1. ScZr2Ga6 [No. 191]: DFT (PBEsol) incompressibility 106 GPa
2. Pd4AgGaP [No. 123]: PET-OMat-S (machine-learned potential) incompressibility 144 GPa
3. BeCdGe2As4 [No. 82]: DFT (PBEsol) incompressibility 67 GPa
4. BaAgBiTe3 [No. 11]: PET-MAD-S 1.6 (machine-learned potential) incompressibility 31 GPa
5. MgSiO3 [No. 221]: AFQMC incompressibility 261 GPa [experiment: MgSiO3 (perovskite (GdFeO3 type), Pnma): bulk modulus = 246.4 GPa (Hill average)]
6. HfTi3CN3 [No. 221]: HSE06 hybrid DFT incompressibility 294 GPa
7. Ba3SSe2 [No. 15]: PET-OMAD-S (machine-learned potential) incompressibility 40 GPa
8. NaTl4Br3I2 [No. 12]: DFT (PBEsol) incompressibility 16 GPa
9. Zn5SeTe4 [No. 44]: DFT (PBEsol) incompressibility 53 GPa
10. WNi3 [No. 194]: DFT (PBEsol) incompressibility 268 GPa
11. SnSi5 [No. 44]: GFN1-xTB (tight binding) incompressibility 84 GPa
12. SrCaCl2Br2 [No. 2]: SevenNet-l3i5 (machine-learned potential) incompressibility 19 GPa
13. MgYLa2O [No. 123]: DFT (PBEsol) incompressibility 64 GPa
14. InCu2Bi [No. 59]: DFT (PBEsol) incompressibility 84 GPa
15. MgRuAl [No. 47]: HSE06 hybrid DFT incompressibility 105 GPa
16. Ba2SrAu [No. 123]: HSE06 hybrid DFT incompressibility 16 GPa
17. YGa2AlAs4 [I-42m]: HSE06 hybrid DFT incompressibility 64 GPa
18. Ga5SbAs4 [I-4m2]: PET-MAD-S 1.6 (machine-learned potential) incompressibility 60 GPa
19. Y6Zn3AlGa2 [Immm]: DFT (PBEsol) incompressibility 70 GPa
20. CsKAgSb [No. 40]: DFT (PBEsol) incompressibility 17 GPa
21. MgCd2As2 [No. 164]: DFT (PBEsol) incompressibility 60 GPa
22. TaPtAl [F-43m]: SevenNet-0 (machine-learned potential) incompressibility 174 GPa
23. CaAgSi3 [No. 107]: DFT (PBEsol) incompressibility 85 GPa
24. TaTiRu10 [No. 44]: DFT (PBEsol) incompressibility 302 GPa